{"compound": "SnNiGe₂As₄", "space_group": "I4̄2m", "system": "(112) slab", "method": "DFT-r2SCAN", "adsorption energy of whole H2 in r2SCAN [eV]": -0.19}
{"compound": "CoSbSe", "space_group": "Pmn21", "system": "(101) surface", "method": "DFT-r2SCAN", "adsorption energy of whole H2 in r2SCAN [eV]": -0.24}